First-principles data

Within LAK + Landauer transport, Ti at the Σ11 (113)[1-10] STGB in fcc Al (occupying Al lattice sites, 1.08 solutes per nm²) (remark: the same calculation in r2SCAN missed its lab check on pure metals' clean boundaries; may not be converged) is found to have a change in specific resistance relative to the clean grain boundary of 0.096 fΩ m², an area-normalized resistance of 0.457 fΩ m², a mean electron reflectance of 39.2 % and an area-normalised Landauer conductance, G/A of 0.8569 ×10¹⁵ S/m².

Within r2SCAN+rVV10, the etch step (*O)3SiF + COF2(g) → (*O)2SiF2 + *OCOF (COF2 breaking the Si-O back bond) on α-cristobalite SiO2(101) with 4.9 single silanols per nm² (1.63 nm² cell) (remark: not checked against measurements) is found to have an initial-state adsorption energy Ead (negative for binding) of -0.49 eV, an energy of the product state with respect to the non-interacting reactants of -0.01 eV and a ΔEr for the best of the sites examined (separated reactants to product) of -0.22 eV.

Within r2SCAN+rVV10, the band of the symmetric Ru-N stretch of NH2 bonded to two Ru (mixed with the skeletal bend at Ru bonded to N and 9 Ru; one mode per cell) at the reacting site after the step NH3 → NH2* + H* (NH3 dissociates at a bond to H) on Ru(0001) (clean) (slab model with a cell area of 1.0 nm²) (remark: the product may have lower forms) is found to have a mean length of the bonds involved in the stretch of 2.104 Å, a Cartesian spring constant between the bonded atoms along the internuclear axis of 7.4 eV/Å² and a participation of the named motion in the band of 67 %.

An O atom (of a hydroxyl; neighbours In at 2.25 Å (which has 6 O), In at 2.37 Å (6 O); H at 0.968 Å; 0.97 Å from the defect) at interstitial H (charge -1; as a hydroxyl; nearest metals In at 2.7 Å, In at 2.7 Å, In at 3.0 Å, In at 3.3 Å and In at 3.5 Å) in amorphous InGaZnO_x (In/Ga/Zn molar ratio 3/1/1) was studied in HSE06 on r2SCAN geometries (remark: such values missed their lab check; a learned potential made the glass; it may ionize in a larger cell; metals trap two of the electrons, and in HSE06 such forms are almost never as stable as charge +1; the sign means little, as η is near 1), where its ¹⁷O NMR quadrupolar coupling parameter C_Q equals 7.42 MHz and its η (EFG) equals 0.74.

Within RPBE//rev-vdW-DF2, fluorine adatom on AlF-precovered rhodium (111) (9.9 × 10¹⁴ AlF per cm²) (periodic surface cell of 1.01 square nanometres) (remark: the same calculation in rev-vdW-DF2 missed its lab check on clean surfaces; the layer rearranges into a higher form than its reference, and a lower one may exist) is found to have an adsorption energy E_ads (negative = bound) of -1.67 eV and a shift in adsorption energy vs. the clean surface (positive if weaker) of 1.56 eV.

Within RPBE, the Cl_Si substitutional defect at the (113) twin boundary in C54-type TiSi2 (areal solute density 1/0.72 nm⁻², indices referred to a cell with a < b < c) (remark: not checked against measurements) is found to have an impurity segregation energy at the most favourable site with respect to a substitutional lattice site in bulk TiSi2 (negative = exothermic) of -0.90 eV.

Within CCSD(T)//ωB97X-D3(BJ), the gas-phase dissociative ionization e⁻ + InH2(SiMe3) → InH(SiMe3) + H⁺ + 2 e⁻ (remark: not checked against measurements) is found to have a thermochemical threshold at 0 K of 16.56 eV.

the Σ29 (520)[001] symmetric tilt grain boundary in bcc Ta was studied in DFT (r2SCAN) (remark: not checked against measurements; the work of separation may be too high; may not be converged), where its work of separation equals 3.85 J m⁻².